DFT results

| Compound | Space group | System | Functional | Remark | Result |
|---|---|---|---|---|---|
| tetragonal potassium nickel fluoride KNi₃F₁₀ | I4̄2m | - | PBE+U | - | lattice parameter a 7.476 angstrom; c-axis length 10.58 angstrom |
| monoclinic strontium tungsten arsenide SrWAs₃ | C2/m | - | DFT (PBEsol) | - | N(E) within ~0.2 eV of EF 0.433 states/eV per atom |
| CoB | Pnma | +4.5% shear strain between [100] and [010] | optB88-vdW | doubtful: the average over energy may be far from the value at the Fermi level itself, and can even change the other way | N(E) within ~0.2 eV of EF 0.197 states/eV per atom |
| ZrRh5 | Cmmm | - | LAK | doubtful: it includes the strain energy of another functional's geometry | formation enthalpy -0.42 eV atom⁻¹ |